compound	case	theory	remark	result
gaseous NbPhF4	name: tetrafluoro(phenyl)niobium	ωB97X-D3(BJ)	-	Nb partial atomic charge (Hirshfeld) 1.04 e; Hirshfeld charge of the Ph ligand -0.07 e; least positive Hirshfeld partial charge among the fluorine atoms -0.25 e; Hirshfeld charge of the most positive fluorine atom -0.24 e
InGaZnO4 (amorphous, OH coverage 6.9 nm⁻²)	reaction OH* + H2S → SH* + H2O (surface group's replacement), 1.16 nm² supercell	rev-vdW-DF2//r²SCAN+rVV10	not checked against measurements; a higher saddle may lie on the way; one patch of a glass that a learned potential made; other bonds change too; the saddle covers only a later part of the step; the saddle covers only part of the step	Ea,rev, largest minimum-to-saddle rise 0.70 eV
gas-phase ligand exchange AlF3 + Si(CH3)3(N(CH3)2) → Al(N(CH3)2)F2 + SiF(CH3)3	-	PW6B95-D3(BJ)//ωB97X-D3(BJ)	not checked against measurements; the saddle lies below the separated products	enthalpy of activation at 298 K (singlet pathway, from separated reactants) -60.0 kJ/mol
wurtzite GaN co-doped with Ca (4.17% of cation sites) and Sn (4.17% of cation sites)	0 GPa, one Ga44Ca2Sn2N48 quasirandom supercell, spatially uniform +P to −P switching through P6_3/mmc	HSE06 on r²SCAN+rVV10 geometries	not checked against measurements	switching barrier Eb 445.1 meV per formula unit